t-HfO2, +2% uniaxial strain along [001], other dimensions held | DFT-PBEsol | strain energy 3.870 meV per atom | uniaxial stress (+ tensile, − compressive) 6.001 GPa
Cu4InGa3O8 (space group P-3m1), -3% biaxial strain in the (0001) plane | DFT-PBE | strain energy 17.14 meV per atom | mean in-plane normal stress in the tension-positive convention -7.660 GPa
InGa3O6 (space group Cm), -1% uniaxial strain along [001] | PET-OMat-S (machine-learned potential) | strain energy 0.456 meV per atom | uniaxial stress (+ tensile, − compressive) -0.940 GPa
C, two-dimensional structure, +1% uniaxial strain in its plane, at right angles to a shortest lattice vector | revPBE (remark: doubtful: the k-mesh, or the interpolation on it, may be too coarse) | strain energy 1.864 meV per atom | uniaxial stress as force per unit width (positive for tension) 3.055 N/m
KNbO3 (space group Amm2), +2% uniaxial strain along [100], other dimensions held | PET-OMAD-S+D3(BJ) (machine-learned potential) | strain energy 5.480 meV per atom | uniaxial stress (+ tensile, − compressive) 6.904 GPa
tetradymite-type Sb2SeTe2 (space group R-3m), +0.8% biaxial strain in the (0001) plane | r2SCAN+D3(BJ) | strain energy 0.989 meV per atom | mean in-plane normal stress in the tension-positive convention 0.666 GPa
CdHgTe2 (space group P3m1), -3% uniaxial strain along [11-20] | DFT-r2SCAN | strain energy 4.130 meV per atom | uniaxial stress (+ tensile, − compressive) -1.220 GPa
Ba3HfZr2O9 (space group Cmmm), -1% biaxial strain in the (001) plane | PET-OMAD-S (machine-learned potential) | strain energy 3.297 meV per atom | mean in-plane normal stress in the tension-positive convention -3.703 GPa
MoSn2S6 (space group R-3), -1.5% uniaxial strain along [0001] | rev-vdW-DF2 | strain energy 0.378 meV per atom | uniaxial stress (+ tensile, − compressive) -0.407 GPa
Li2CdSiO4 (space group C2/m), -2.4% biaxial strain in the (001) plane | PET-OMAD-S (machine-learned potential) | strain energy 8.499 meV per atom | mean in-plane normal stress in the tension-positive convention -6.211 GPa
Al2O3 (space group R3m), -1.2% uniaxial strain along [0001] | PET-MAD-S 1.6+D3(BJ) (machine-learned potential) | strain energy 1.587 meV per atom | uniaxial stress (+ tensile, − compressive) -4.820 GPa
CdI2-type MgI2 (space group P-3m1), +1.6% biaxial strain in the (0001) plane | PET-OMAD-S+D3(BJ) (machine-learned potential) | strain energy 2.809 meV per atom | mean in-plane normal stress in the tension-positive convention 0.876 GPa
In6PAs4Sb (space group P3m1), +1.2% uniaxial strain along [0001] | DFT-PBE | strain energy 1.003 meV per atom | uniaxial stress (+ tensile, − compressive) 0.973 GPa
Zr3SiO8 (space group P-43m), +3.6% uniaxial strain along [110], other dimensions held | DFT-PBEsol | strain energy 13.41 meV per atom | uniaxial stress (+ tensile, − compressive) 11.35 GPa
ZnSiN2 (space group R3m), -0.8% biaxial strain in the (0001) plane | DFT-PBE | strain energy 1.958 meV per atom | mean in-plane normal stress in the tension-positive convention -3.169 GPa
Sr2GaNbO6 (space group P4/mmm), +2.4% shear strain between [100] and [001] | DFT-PBEsol | strain energy 2.026 meV per atom | shear stress 2.179 GPa
Sn2CGe (space group R3m), +2% uniaxial strain along [1-100] | MACE-MPA-0 (machine-learned potential) | strain energy 1.866 meV per atom | uniaxial stress (+ tensile, − compressive) 1.362 GPa
Hg2SeS (space group P-4m2), -3.6% biaxial strain in the (100) plane | Stillinger-Weber (force field) | strain energy 20.11 meV per atom | mean in-plane normal stress in the tension-positive convention -3.347 GPa
BaSrHfZrO6 (space group Pmmm), +0.5% uniaxial strain along [001] | DFT-PBEsol | strain energy 0.244 meV per atom | uniaxial stress (+ tensile, − compressive) 1.161 GPa
Cs2NaCoF6 (space group Fm-3m), -1.5% uniaxial strain along [111], other dimensions held | PET-OMat-S (machine-learned potential) | strain energy 0.823 meV per atom | uniaxial stress (+ tensile, − compressive) -1.051 GPa
Li2FeCuO4 (space group I-4m2), -0.5% uniaxial strain along [001] | PET-OMat-S (machine-learned potential) | strain energy 0.101 meV per atom | uniaxial stress (+ tensile, − compressive) -0.733 GPa
Co3Ni2Si10 (space group C2/m), -3% uniaxial strain along [100], other dimensions held | PET-OMat-S (machine-learned potential) | strain energy 9.857 meV per atom | uniaxial stress (+ tensile, − compressive) -8.614 GPa
B1 NaH, +1% biaxial strain in the (001) plane | DFT-PBE | strain energy 0.395 meV per atom | mean in-plane normal stress in the tension-positive convention 0.473 GPa
MnFePd3Ni3 (space group P4mm), -1.5% biaxial strain in the (001) plane | MACE-MPA-0 (machine-learned potential) | strain energy 3.395 meV per atom | mean in-plane normal stress in the tension-positive convention -2.902 GPa